Relaxed structures from a DFT study of a Ga vacancy near the interface of SiO2 on the polar faces of Al0.25Ga0.75N

They can include metastable forms and reference structures, such as a clean host or a free molecule. Learned potentials proposed many of the starting structures, and made any amorphous part.

A periodic cell (Al40Ga117H12N150O146Si66, charge -3), relaxed in HSE06:
531
Lattice="11.0371 11.4701 0 -11.9201 11.4701 0 0.8757 -0.6175 24.9292" pbc="T T T"
N -9.179 8.84 0.446
N 2.298 8.835 0.447
N -2.987 7.181 0.501
N -3.423 18.651 0.465
N -6.859 11.062 0.602
N 4.623 11.059 0.587
N -2.079 4.157 0.687
N 3.293 5.712 0.714
N 0.16 6.443 0.713
N -6.058 7.932 0.699
N 5.422 7.929 0.678
N -2.518 15.625 0.666
N -5.68 16.36 0.73
N 2.854 17.18 0.719
N -0.278 17.912 0.698
N 7.782 10.321 0.829
N 0.596 14.855 0.845
N 5.797 16.36 0.752
N -1.163 21.036 0.832
N -1.109 1.136 0.925
N 1.032 3.391 0.855
N -0.725 9.563 0.85
N -3.698 10.323 0.853
N -10.042 11.885 0.87
N 1.438 11.876 0.873
N -1.549 12.604 0.93
N -4.697 13.372 0.866
N 6.781 13.372 0.87
N -7.788 14.162 0.956
N 3.691 14.158 0.96
Ga -1.185 7.712 1.248
Ga -7.39 9.299 1.236
Ga 4.096 9.295 1.224
Ga -3.889 16.88 1.247
Ga -1.625 19.182 1.233
Ga -3.452 5.406 1.265
Ga 1.923 7.028 1.277
Ga -4.263 8.514 1.325
Ga 7.222 8.508 1.305
Al -10.428 10.064 1.29
Al 1.052 10.059 1.296
Ga -8.18 12.319 1.335
Ga 3.304 12.311 1.329
Ga -0.766 16.163 1.334
Ga 1.479 18.5 1.274
Ga -2.47 2.39 1.416
Ga 2.788 3.971 1.435
Ga -0.326 4.695 1.351
Al 5.02 6.169 1.372
Al -1.994 10.857 1.447
Al 9.485 10.853 1.429
Ga -5.13 11.559 1.371
Ga 6.352 11.55 1.358
Ga -2.911 13.867 1.411
Ga 2.345 15.439 1.436
Al 4.574 17.64 1.387
Al 0.589 1.653 1.469
Al 0.15 13.122 1.468
Ga -6.011 14.642 1.502
Ga 5.465 14.635 1.513
N -3.448 5.45 3.244
N -1.208 7.719 3.216
N 7.156 8.483 3.233
N -7.375 9.228 3.225
N 4.102 9.226 3.208
N 1.1 9.979 3.204
N -3.887 16.919 3.215
N 1.535 18.485 3.242
N -1.647 19.19 3.191
N 0.664 21.453 3.192
N 0.623 1.644 3.323
N -0.313 4.691 3.287
N 5.001 6.215 3.257
N 1.969 7.011 3.252
N -4.323 8.486 3.264
N -2.038 10.795 3.311
N 9.439 10.799 3.287
N -5.15 11.561 3.309
N 6.327 11.558 3.293
N -8.196 12.326 3.292
N 3.285 12.321 3.29
N 0.184 13.111 3.322
N -2.95 13.875 3.34
N 8.528 13.876 3.348
N -0.751 16.155 3.261
N 4.563 17.688 3.28
N 2.805 3.998 3.359
N -6.012 14.676 3.402
N 5.466 14.676 3.416
N 2.366 15.468 3.36
Ga -2.091 4.207 3.933
Al 3.266 5.749 3.917
Ga 0.164 6.481 3.884
Ga -2.97 7.222 3.904
Al -6.061 7.989 3.877
Al 5.425 7.983 3.865
Al 2.387 8.755 3.89
Ga -0.7 9.502 3.87
Ga -3.822 10.28 3.928
Ga 7.659 10.267 3.917
Ga -6.909 11.023 3.933
Ga 4.576 11.013 3.93
Ga -9.974 11.794 3.889
Ga 1.508 11.797 3.887
Ga -1.601 12.6 3.937
Ga 9.877 12.586 3.934
Ga -2.531 15.687 3.928
Al -5.599 16.45 3.922
Al 5.874 16.445 3.931
Al 2.814 17.221 3.918
Ga -0.281 17.947 3.873
Ga -3.41 18.69 3.903
Al 1.934 20.227 3.893
Ga -1.145 20.972 3.856
Ga 1.03 3.435 3.953
Ga 6.765 13.336 3.977
Ga -4.711 13.354 3.983
Ga -7.794 14.13 3.959
Ga 3.677 14.124 3.958
Ga 0.582 14.911 3.951
N 5.401 8.017 5.745
N 3.222 5.753 5.808
N 0.178 6.451 5.848
N -2.963 7.247 5.849
N -6.069 8.027 5.78
N 2.398 8.734 5.804
N -0.712 9.511 5.809
N 7.625 10.318 5.84
N -9.985 11.81 5.823
N 1.497 11.805 5.823
N -2.467 15.682 5.842
N -5.609 16.447 5.788
N 5.881 16.444 5.819
N 2.793 17.225 5.81
N -0.24 17.9 5.807
N -3.397 18.717 5.819
N 1.956 20.207 5.809
N -1.149 21.004 5.772
N 0.99 3.446 5.875
N -2.043 4.218 5.871
N -3.861 10.312 5.875
N -6.884 11.008 5.887
N 4.598 11.002 5.883
N -1.605 12.581 5.859
N 9.872 12.59 5.857
N -4.732 13.317 5.905
N 6.745 13.308 5.901
N -7.808 14.122 5.884
N 3.672 14.114 5.888
N 0.559 14.907 5.87
Al 1.928 6.978 6.425
Ga 9.418 10.771 6.442
Al 1.47 18.446 6.441
Ga 0.61 1.62 6.468
Ga 2.781 3.959 6.46
Al -0.3 4.694 6.456
Ga -3.405 5.463 6.523
Ga 5.024 6.251 6.501
Ga -1.181 7.743 6.461
Ga -4.313 8.511 6.502
Ga 7.184 8.494 6.545
Al 4.157 9.237 6.462
Al -7.349 9.253 6.459
Ga 1.055 10.025 6.45
Ga -2.051 10.788 6.454
Al 6.333 11.54 6.498
Al -5.158 11.57 6.492
Ga -8.226 12.318 6.484
Ga 3.262 12.302 6.487
Ga 0.17 13.093 6.471
Ga -2.938 13.893 6.474
Ga 8.534 13.864 6.46
Ga -6.017 14.684 6.513
Ga 5.453 14.653 6.497
Ga 2.335 15.43 6.463
Al -0.742 16.17 6.45
Ga 4.561 17.717 6.512
Ga -1.619 19.21 6.469
Ga 0.592 21.494 6.471
Ga -3.837 16.953 6.574
N -0.308 4.664 8.336
N 1.911 6.95 8.324
N -0.73 16.118 8.322
N 1.536 18.412 8.333
N -1.424 19.289 8.289
N 0.639 1.589 8.406
N 2.792 3.914 8.392
N -1.212 7.761 8.403
N 6.971 8.615 8.379
N -7.302 9.23 8.366
N 4.121 9.227 8.363
N -10.391 10.125 8.425
N 1.041 10.085 8.407
N -2.046 10.752 8.385
N 9.419 10.784 8.368
N -5.165 11.577 8.38
N 6.309 11.615 8.38
N 3.227 12.347 8.439
N -8.255 12.357 8.431
N 0.207 13.038 8.406
N -2.928 13.812 8.376
N 8.528 13.867 8.373
N 5.418 14.709 8.444
N 2.376 15.383 8.391
N -3.947 16.699 8.392
N -3.446 5.444 8.471
N -6.405 6.245 8.498
N 5.042 6.236 8.48
N -4.349 8.481 8.461
N -6.101 14.665 8.451
Ga 0.109 6.455 8.933
Ga 2.361 8.755 8.903
Al -7.82 14.141 8.947
Al 3.673 14.142 8.938
Ga -0.37 17.939 8.931
Ga 1.921 20.221 8.905
Ga 1.022 3.39 9.037
Ga -2.071 4.163 9.023
Ga 3.287 5.679 9.023
Ga 7.64 10.216 8.991
Ga -3.831 10.288 8.997
Ga -6.923 11.041 9.018
Ga 4.58 11.013 9.005
Al 1.502 11.827 9.022
Al -9.971 11.851 9.024
Ga -1.614 12.567 8.971
Ga 9.855 12.566 8.952
Ga -4.709 13.403 9.013
Ga 6.758 13.377 9.024
Ga 0.579 14.865 9.022
Ga -2.54 15.67 9.002
Ga 2.839 17.154 9.034
Ga -1.191 20.954 9.01
Ga -2.974 7.239 9.104
Al 5.454 8.006 9.128
Ga -0.712 9.529 9.067
Al -5.567 16.429 9.119
Al 5.875 16.422 9.141
Al -6.063 8.008 9.151
N 2.348 8.676 10.838
N -7.854 14.183 10.787
N 3.644 14.183 10.78
N -0.268 17.914 10.845
N -2.055 4.109 10.936
N 0.147 6.481 10.857
N -3.79 10.287 10.915
N 7.665 10.289 10.925
N -1.619 12.577 10.877
N 9.848 12.6 10.859
N -2.485 15.559 10.91
N 1.906 20.172 10.867
N 0.978 3.307 10.985
N 3.197 5.712 11.009
N -2.949 7.239 11.044
N -6.947 11.02 11
N 4.528 11.007 11.014
N 1.53 11.832 10.968
N -9.947 11.863 10.983
N -4.667 13.382 10.971
N 6.808 13.386 10.969
N 0.561 14.761 10.967
N 2.768 17.197 11.024
N -1.147 21.049 11
Al 1.876 6.941 11.142
N -6.133 8.075 11.14
N 5.345 8.066 11.136
N -0.658 9.566 11.064
N -5.614 16.392 11.095
N 5.868 16.401 11.104
Al 1.418 18.423 11.17
Ga 9.407 10.821 11.417
Ga 3.331 12.436 11.403
N -3.319 18.696 11.409
Ga 0.639 21.512 11.387
Ga -0.288 4.671 11.522
Ga -2.047 10.828 11.515
Ga -5.132 11.59 11.508
Ga 6.352 11.573 11.532
Ga -8.131 12.45 11.473
Al 0.108 13.005 11.534
Al 8.569 13.834 11.549
Ga -0.739 16.132 11.476
Al 0.529 1.536 11.555
Ga 2.743 3.891 11.646
Al 3.957 9.297 11.62
Ga 1.173 10.028 11.552
Al -2.898 13.857 11.55
Ga 5.379 14.544 11.583
Ga -6.1 14.563 11.556
Ga 2.297 15.359 11.643
Ga -3.327 5.406 11.666
Ga -1.15 7.734 11.725
Ga -4.266 8.542 11.679
Ga 7.277 8.49 11.708
Al -7.533 9.336 11.678
Ga -3.74 16.902 11.676
Ga 4.997 6.22 11.773
Ga 4.523 17.688 11.8
Ga -1.555 19.188 11.786
O -6.843 13.454 13.032
O 2.652 9.681 13.102
O 4.673 13.534 13.06
H -0.78 19.448 13.138
O 0.213 0.945 13.168
H 2.769 3.786 13.174
H -0.944 7.847 13.245
O -8.533 9.671 13.18
O -0.167 12.418 13.163
O -2.581 13.579 13.24
O 8.881 13.624 13.241
H 2.357 15.255 13.169
O -0.615 16.523 13.24
O -0.116 5.165 13.259
O -4.974 11.383 13.28
O 6.504 11.523 13.317
O -2.802 5.279 13.394
O -3.315 16.397 13.409
O -3.935 8.917 13.45
O 7.384 9.002 13.492
O 4.953 6.072 13.619
O 4.532 17.544 13.64
O -2.358 11.026 13.692
O 9.048 11.066 13.838
Si -1.587 12.538 13.928
Si -3.941 10.417 14.011
Si 9.838 12.547 13.954
Si 7.457 10.479 14.065
Si -1.41 5.263 14.193
Si -1.919 16.584 14.16
Si -6.723 13.709 14.637
O 3.306 7.732 14.743
Si -8.348 9.226 14.743
Si 2.975 9.297 14.687
Si 4.785 13.774 14.659
O -5.55 14.836 14.824
O 5.93 14.938 14.838
O 2.809 19.103 14.802
O 4.301 10.161 14.924
Si 4.156 6.368 14.974
Si 3.715 17.784 15.003
O -1.943 17.984 15.038
O -6.932 9.873 15.108
O -1.308 4.044 15.246
O -1.404 6.578 15.187
O 3.293 14.148 15.169
O -8.186 14.173 15.158
O 3.013 5.237 15.253
O -1.722 15.471 15.318
O 2.585 16.644 15.266
O -0.837 1.492 15.48
O -6.349 12.428 15.537
O -1.266 12.896 15.473
O -4.439 10.541 15.557
O 6.863 10.516 15.593
O 5.191 12.544 15.612
O 1.168 3.259 15.683
O 0.74 14.65 15.739
Si 2.705 3.753 15.815
O -9.517 9.592 15.823
O 1.817 9.551 15.801
Si 2.266 15.176 15.849
Si -5.995 10.902 15.9
Si 5.331 10.965 15.87
O -4.203 17.03 15.921
Si -0.395 2.972 15.998
O -3.717 5.586 15.954
Si -0.829 14.372 16.034
Si -4.798 15.504 16.092
Si 6.702 15.539 16.124
Si -2.993 18.117 16.23
O 5.074 6.543 16.344
Si -2.527 6.671 16.322
O -6.391 6.498 16.366
O 8.665 8.252 16.496
O -2.859 8.26 16.585
O -0.953 21.103 16.623
O -0.601 9.681 16.709
O -3.77 14.449 16.768
O 7.738 14.471 16.75
Si 0.578 20.872 17.136
Si 0.942 9.406 17.166
O -5.973 15.701 17.199
Si 9.513 9.373 17.312
O 5.551 15.698 17.258
O 2.986 3.789 17.389
Si -2.042 9.396 17.415
O -6.373 10.626 17.437
O 4.83 10.59 17.358
O 2.571 15.233 17.418
O -0.817 3.061 17.577
O 8.661 10.731 17.597
O -1.272 14.436 17.605
Si 5.615 5.74 17.671
O -2.923 10.724 17.74
Si 5.182 17.202 17.717
O -2.44 17.636 17.684
O -1.988 6.18 17.771
O 1.057 7.952 17.928
O 0.684 19.418 17.904
Si -2.366 2.955 18.08
Si -2.828 14.41 18.095
O -10.026 10.547 18.224
O 1.441 10.546 18.228
O -4.533 6.267 18.548
O 6.942 6.266 18.496
Si 3.145 4.613 18.742
O 4.409 5.629 18.737
Si 2.708 16.074 18.764
O 3.97 17.092 18.77
O -2.009 20.373 18.818
O -1.616 8.905 18.904
Si 4.945 11.017 18.906
Si 8.06 11.49 18.916
O 8.476 13.04 18.864
O -3.035 13.061 18.941
Si -3.455 17.247 18.885
O 1.846 5.554 18.961
Si -3.017 5.764 18.95
Si -6.489 11.043 18.98
O 1.406 17.014 18.961
O -2.852 4.151 19.081
O 6.485 11.386 19.114
Si -3.441 11.517 19.078
O -7.415 12.372 19.121
O -3.288 15.64 19.059
O 4.08 12.372 19.154
Si 1.394 7.072 19.274
Si 0.971 18.542 19.261
O -4.998 11.444 19.392
Si -10.224 11.094 19.746
O 3.387 3.435 19.81
O -7.021 9.743 19.812
O 4.483 9.733 19.805
Si 1.268 11.098 19.753
O 2.95 14.906 19.841
O 2.119 1.168 19.968
O 2.625 7.822 20
O 1.678 12.646 19.96
O 2.199 19.273 20.011
Si 9.974 9.834 20.149
Si -8.326 13.329 20.078
Si 3.156 13.329 20.096
Si -1.491 9.836 20.231
O 8.667 10.759 20.23
O -0.255 10.859 20.189
O 11.196 10.879 20.152
O -2.974 17.975 20.238
O -2.537 6.479 20.312
O 0.127 6.877 20.288
O -0.312 18.367 20.257
O -2.767 10.796 20.363
Si -8.201 9.104 20.723
Si 3.293 9.106 20.717
O -9.344 10.243 20.797
O 2.175 10.269 20.795
Si -1.71 18.599 21.032
Si -1.259 7.114 21.08
O -1.847 20.191 21.294
O -1.376 8.706 21.356
O -7.568 13.366 21.497
O 3.894 13.367 21.525
O -6.149 11.209 22.124
O 5.354 11.223 22.102
O -7.834 8.658 22.244
O 3.642 8.653 22.24
O -1.825 17.939 22.536
O -1.366 6.461 22.589
Si -6.677 12.635 22.605
Si 4.806 12.631 22.611
O 5.359 4.201 23.221
O 1.568 7.309 23.25
O -5.324 8.638 23.178
O 6.148 8.637 23.16
O 4.925 15.677 23.225
O 1.126 18.788 23.247
O 0.002 4.286 23.291
O 2.764 4.708 23.338
O -0.444 15.771 23.272
O 2.329 16.183 23.336
O -1.262 1.927 23.375
O -2.697 4.099 23.387
O -4.07 6.264 23.411
O 7.406 6.266 23.385
O -5.479 13.416 23.366
O -1.686 13.397 23.357
O 5.995 13.417 23.381
O -3.137 15.561 23.361
O 1.55 0.876 23.504
O 4.684 6.612 23.54
O 8.741 8.342 23.541
Ga 6.025 10.373 23.539
O 1.116 12.336 23.506
O -2.737 8.337 23.574
Si 2.708 8.376 23.56
Ga -5.462 10.374 23.557
O -1.146 10.357 23.633
O 10.338 10.358 23.616
O -3.718 10.905 23.582
O 7.767 10.909 23.562
O 4.248 18.085 23.552
Si 2.266 19.855 23.562
Ga 1.202 5.569 23.696
Si -2.516 6.754 23.696
O -9.451 9.874 23.669
O 2.02 9.861 23.67
O 3.691 12.119 23.746
O -7.802 12.154 23.741
Ga -4.897 15.191 23.726
Ga 6.58 15.191 23.741
Ga 0.764 17.044 23.685
Si -2.959 18.228 23.662
Si -1.266 3.466 23.804
Si 4.212 5.078 23.848
Si 6.156 7.237 23.839
Si -1.705 14.937 23.785
Ga -0.195 0.598 23.885
Si -5.321 7.239 23.857
Ga -0.632 12.067 23.889
Si 3.775 16.551 23.853
Si -2.613 9.861 24.018
Si 8.869 9.861 23.997
Si -9.2 11.422 24.047
Si 2.282 11.408 24.05
H -0.337 20.516 24.743
H 1.935 2.753 24.762
H 0.097 9.044 24.761
H -3.861 12.718 24.773
H 7.618 12.726 24.776
H 1.506 14.212 24.752
H -6.826 13.578 24.874
H 4.661 13.576 24.878
